First-principles data

HSE gives a (010) slab of Ca6Pt5Ag (Cmmm, No. 65) (thickness t = 22.0 Å) (remark: doubtful: the k-mesh, or the interpolation on it, may be too coarse) a mean density of states in a window of roughly ±0.2 eV centred on E_F of 0.163 states/eV per atom.
MS0 predicts that a (001) slab of Y2C (Fd-3m, No. 227) (thickness t = 10.2 Å) has a mean density of states in a window of roughly ±0.2 eV centred on E_F of 0.451 states/eV per atom.
r²SCAN predicts that a (101) slab of BaCo2N2 (I4/mcm, No. 140) (thickness t = 5.0 Å) (remark: doubtful) has a mean density of states in a window of roughly ±0.2 eV centred on E_F of 0.680 states/eV per atom.
r2SCAN+D3(BJ)-ATM predicts that the (101) surface of ScV2Ga4 (I4/mmm) (4.0 Å film) has a mean density of states in a window of roughly ±0.2 eV centred on E_F of 0.864 states/eV per atom.
GGA-PBEsol predicts that the (110) surface of ZrNbO4 (I41md) (7.2 Å film) has a mean density of states in a window of roughly ±0.2 eV centred on E_F of 0.287 states/eV per atom.
HSE gives Sc3CuAl2 (P4/mmm) a mean density of states in a window of roughly ±0.2 eV centred on E_F of 0.463 states/eV per atom.
r²SCAN predicts that BaCu (R-3m) has a mean density of states in a window of roughly ±0.2 eV centred on E_F of 0.687 states/eV per atom and an average v_F of 3.502 10⁵ m/s.
GGA-PBEsol gives a (001) slab of Pu2Pt (Pnma, No. 62) (thickness t = 9.2 Å) a mean density of states in a window of roughly ±0.2 eV centred on E_F of 4.302 states/eV per atom, a spin polarization near the Fermi level of 89.72 % and a maximum local spin moment of 5.139 μB.
HSE predicts that a (001) slab of Hf2Ni2Zn3 (C2/m, No. 12) (thickness t = 11.6 Å) has a mean density of states in a window of roughly ±0.2 eV centred on E_F of 0.400 states/eV per atom.
HSE predicts that the (110) surface of RuCoGa2 (Fm-3m) (4.1 Å film) has a mean density of states in a window of roughly ±0.2 eV centred on E_F of 0.268 states/eV per atom, a spin polarization near the Fermi level of -13.05 % and a maximum local spin moment of 2.018 μB.
HSEsol predicts that a (100) slab of Pd6CuZn2 (Fmmm, No. 69) (thickness t = 4.0 Å) has a mean density of states in a window of roughly ±0.2 eV centred on E_F of 0.263 states/eV per atom.
GGA-PBEsol gives a (100) slab of TiMn2Ga3 (Cmmm, No. 65) (thickness t = 5.7 Å) (remark: doubtful) a mean density of states in a window of roughly ±0.2 eV centred on E_F of 0.731 states/eV per atom, a spin polarization near the Fermi level of -13.94 % and a maximum local spin moment of 3.135 μB.